Calculated properties

atomic H adsorbed on Ni/Si-terminated NiSi(111) precovered with 1.3 (EtCp) per nm², simulation cell of 1.54 nm² in the surface plane by optB88-vdW//rev-vdW-DF2 (remark: the same calculation in rev-vdW-DF2 missed its lab check on clean surfaces; the clean surface's cell may differ in width) => change in adsorbate binding energy from the clean surface (positive = weakened, negative = strengthened) -0.02 eV
CH2OH on acac-precovered Ru(0001) (2.5 acac/nm²), 1.59 nm² cell, acac: acetylacetonate by rev-vdW-DF2 (remark: this method missed its lab check on clean surfaces; the clean surface's cell may differ in width) => change in adsorbate binding energy from the clean surface (positive = weakened, negative = strengthened) 0.10 eV
SiH3Cl adsorbed on Si-terminated tetragonal WSi2(112) precovered with 12.9 O per nm², 1.24 nm² cell by rev-vdW-DF2 (remark: this method missed its lab check on clean surfaces; the surface itself rearranges; it may split as it lands; may include a further rebuilding of the surface; it binds differently on the clean surface) => change in adsorbate binding energy from the clean surface (positive = weakened, negative = strengthened) -0.15 eV
Al(CH3CH(CH2)CH3)3 adsorbed on Al-terminated θ-CuAl2(001) precovered with 5.5 I per nm², simulation cell of 1.83 nm² in the surface plane by r2SCAN+rVV10//rev-vdW-DF2 (remark: the same calculation in rev-vdW-DF2 missed its lab check on clean surfaces; it may split as it lands; an adsorbed state may be short-lived; the search may have missed a lower arrangement of the layer; it binds differently on the clean surface) => change in adsorbate binding energy from the clean surface (positive = weakened, negative = strengthened) 0.50 eV
SiHCl3 adsorbed on Si-terminated Mo3Si(110) precovered with 8.9 Si per nm², 1.35 nm² cell by optB88-vdW//rev-vdW-DF2 (remark: the same calculation in rev-vdW-DF2 missed its lab check on clean surfaces; it binds differently on the clean surface) => change in adsorbate binding energy from the clean surface (positive = weakened, negative = strengthened) -0.04 eV
CH2 adsorbed on the Rh(111) surface with 1.9 preadsorbed EtCp ligands per nm², simulation cell of 1.57 nm² in the surface plane by rev-vdW-DF2 (remark: this method missed its lab check on clean surfaces; the clean surface's cell may differ in width) => change in adsorbate binding energy from the clean surface (positive = weakened, negative = strengthened) 0.18 eV
Al(CH3)3 on the Al/Co-terminated (110) surface of CoAl at an initial CH2CHCH2 coverage of 3.3 nm⁻², simulation cell of 0.91 nm² in the surface plane by RPBE//rev-vdW-DF2 (remark: the same calculation in rev-vdW-DF2 missed its lab check on clean surfaces; an adsorbed state may be short-lived; it may split as it lands) => change in adsorbate binding energy from the clean surface (positive = weakened, negative = strengthened) 0.96 eV
SiCl4 adsorbed on Ni-terminated δ-Ni2Si(100) (axes b < a < c) precovered with 2.9 CH2CHCH2 per nm², 1.05 nm² cell by RPBE//rev-vdW-DF2 (remark: the same calculation in rev-vdW-DF2 missed its lab check on clean surfaces; it binds differently on the clean surface) => change in adsorbate binding energy from the clean surface (positive = weakened, negative = strengthened) 0.23 eV
AlH(CH3)2 adsorbed on Al-terminated Al3Ti(110) precovered with 3.6 CH3CH(CH3)O per nm², 1.4 nm² cell by r2SCAN+rVV10//rev-vdW-DF2 (remark: the same calculation in rev-vdW-DF2 missed its lab check on clean surfaces; the layer rearranges into a higher form than its reference, and a lower one may exist; an adsorbed state may be short-lived; it binds differently on the clean surface) => change in adsorbate binding energy from the clean surface (positive = weakened, negative = strengthened) 0.89 eV
N(ads) on Mo(110) precovered with C5H5 at 2.3 groups/nm², simulation cell of 1.75 nm² in the surface plane by optB88-vdW//rev-vdW-DF2 (remark: the same calculation in rev-vdW-DF2 missed its lab check on clean surfaces; the clean surface's cell may differ in width) => change in adsorbate binding energy from the clean surface (positive = weakened, negative = strengthened) -0.17 eV
Si3H8 adsorbed on Si-terminated C54-TiSi2(111) precovered with 13.2 F per nm², 1.36 nm² cell by optB88-vdW//rev-vdW-DF2 (remark: the same calculation in rev-vdW-DF2 missed its lab check on clean surfaces; the surface itself rearranges; the layer rearranges into a lower form than its reference; it may split as it lands; an adsorbed state may be short-lived; the layer has a lower arrangement that the search missed; the search may have missed a lower arrangement of the layer; may include a further rebuilding of the surface; the layer is metastable; it binds differently on the clean surface) => change in adsorbate binding energy from the clean surface (positive = weakened, negative = strengthened) 0.14 eV
Ir(C2H4)2Cp adsorbed on Ir(111) precovered with 1.9 (Cp) per nm², simulation cell of 1.61 nm² in the surface plane by r2SCAN+rVV10//rev-vdW-DF2 (remark: the same calculation in rev-vdW-DF2 missed its lab check on clean surfaces; the layer has a lower arrangement that the search missed; it binds differently on the clean surface) => change in adsorbate binding energy from the clean surface (positive = weakened, negative = strengthened) 0.17 eV
SiH3SiH2 adsorbed on Si-terminated CoSi2(111) precovered with 2.7 Me-amd per nm², 1.49 nm² cell, Me-amd: N,N'-dimethylacetamidinate by rev-vdW-DF2 (remark: this method missed its lab check on clean surfaces; the layer rearranges into a higher form than its reference, and a lower one may exist; a bond is so stretched that an adsorbate may be little more than its pieces; the layer has a lower arrangement that the search missed; the clean surface was searched harder than the layer; the clean surface's cell may differ in width) => change in adsorbate binding energy from the clean surface (positive = weakened, negative = strengthened) 0.71 eV
Ta(CH3)3Cl2* on Al-terminated Al3Ta(110) precovered with 17.2 Al*/nm², simulation cell of 1.4 nm² in the surface plane by optB88-vdW//rev-vdW-DF2 (remark: the same calculation in rev-vdW-DF2 missed its lab check on clean surfaces; it binds differently on the clean surface) => change in adsorbate binding energy from the clean surface (positive = weakened, negative = strengthened) 0.05 eV
NiCp(NO) adsorbed on Al/Ni-terminated NiAl(110) precovered with 12.8 Al per nm², 0.94 nm² cell by RPBE//rev-vdW-DF2 (remark: the same calculation in rev-vdW-DF2 missed its lab check on clean surfaces; the surface itself rearranges; it binds differently on the clean surface) => change in adsorbate binding energy from the clean surface (positive = weakened, negative = strengthened) -1.20 eV
SiH3SiHSiH3 adsorbed on Co/Si-terminated CoSi(100) precovered with 0.6 iPr-dad per nm², 1.56 nm² cell, iPr-dad: 1,4-diisopropyl-1,4-diazabutadiene by r2SCAN+rVV10//rev-vdW-DF2 (remark: the same calculation in rev-vdW-DF2 missed its lab check on clean surfaces; the slab's lower magnetic state isn't used; the clean surface's cell may differ in width) => change in adsorbate binding energy from the clean surface (positive = weakened, negative = strengthened) -0.12 eV